r2SCAN predicts that Sc2Ni7 [P6_3/mmc] has a Sc 3d PDOS at EF (states/eV/Sc atom) of 0.43 and a Ni 3d PDOS at EF (states/eV/Ni atom) of 0.74.